Calculated properties

r2SCAN+rVV10 run on a-SiO₂ with OH:Si = 1:6 (Si₃₆O₇₅H₆ cell), one NO molecule, at one cell's lowest site, centred 3.14 Å from the nearest atom of the undisturbed glass, closest contact N to O 2.90 Å, at rest (remark: the glass is a bond-switching model; the search can miss sites where the gas takes an electron or reacts) finished: total Bader charge of the molecule = -0.01 e, spin moment on the molecule normalized to the free-molecule value = 0.97, molecular bond length d = 1.164 Å, maximum displacement d_max of any glass atom = 0.03 Å, ΔE_strain of the amorphous host = 0.00 eV
r2SCAN+rVV10 run on amorphous Zr2Al2O7, one N2 molecule, at one cell's lowest site, centred 1.81 Å from the nearest atom of the undisturbed glass, closest contact N to O 2.40 Å, at rest (remark: a learned potential made the glass; bonds of the glass change; for the intact gas, which may also react with the glass) finished: total Bader charge of the molecule = -0.14 e, molecular bond length d = 1.116 Å, maximum displacement d_max of any glass atom = 0.94 Å, ΔE_strain of the amorphous host = 0.62 eV
r2SCAN+rVV10 run on vitreous Al₃O₃N, one N2 molecule, at one cell's bottleneck, in a ring of 5 Al, 1 N and 4 O atoms, centred 1.27 Å from the nearest atom of the undisturbed glass, closest contact N to Al 2.04 Å, at the transition state (remark: a learned potential made the glass; bonds of the glass change; for the intact gas, which may also react with the glass; the gas is partly an ion, which semilocal DFT favours; one of the path's saddles is unconfirmed, so the barrier may be too low; a lower path may be missing) finished: total Bader charge of the molecule = -0.39 e, molecular bond length d = 1.137 Å, maximum displacement d_max of any glass atom = 1.23 Å, ΔE_strain of the amorphous host = 3.55 eV, strain energy remaining after removal of the gas = 1.44 eV
r2SCAN+rVV10 run on amorphous La2Si2O7, one triplet O2 molecule, at one cell's lowest site, centred 2.32 Å from the nearest atom of the undisturbed glass, closest contact O to O 2.76 Å, at rest (remark: a learned potential made the glass; bonds of the glass change; the search can miss sites where the gas takes an electron or reacts) finished: total Bader charge of the molecule = -0.08 e, spin moment on the molecule normalized to the free-molecule value = 0.96, molecular bond length d = 1.230 Å, maximum displacement d_max of any glass atom = 1.32 Å, ΔE_strain of the amorphous host = 0.35 eV, strain energy remaining after removal of the gas = 0.28 eV
r2SCAN+rVV10 run on vitreous As₂Se₃, one CO molecule, at one cell's lowest site, centred 2.67 Å from the nearest atom of the undisturbed glass, closest contact C to Se 3.16 Å, at rest (remark: a learned potential made the glass) finished: total Bader charge of the molecule = -0.10 e, molecular bond length d = 1.142 Å, maximum displacement d_max of any glass atom = 0.82 Å, ΔE_strain of the amorphous host = 0.11 eV